First-principles data

Q: What does PBEsol on HSE06 geometries give for interstitial Cd in diamond cubic Si (Fd-3m) (charge +1, spin 1/2, about Td symmetry, nucleus: Si with 4 Si at 2.34 to 2.47 Å and 1 Cd at 2.54 Å, 2.54 Å from the atom with the most spin, mean of 4 alike) (remark: this charge is never the stable one; probably depends on the cell's size)?
A: The Voronoi spin population of the atom is 0.024 electrons.

Q: What does r²SCAN on HSE06 geometries give for Zr on Hf's site in monoclinic HfO2 (P21/c) (charge -1, spin 1/2, about C1 symmetry, nucleus: Hf with 7 O at 2.05 to 2.25 Å, 5.77 Å from the atom with the most spin)?
A: The Voronoi spin population of the atom is 0.007 electrons.